Computed values

formula, symmetry, method, ΔHf [eV atom⁻¹]
Cu2Zn, P-3m1, rev-vdW-DF2, -0.03
Bi2MoO6, Cmce, DFT (r2SCAN), -1.69
Mo3 V1, Fm-3m, DFT (r2SCAN), -0.10
Ir2 Si3, P6_3/mmc, DFT (r2SCAN), -0.57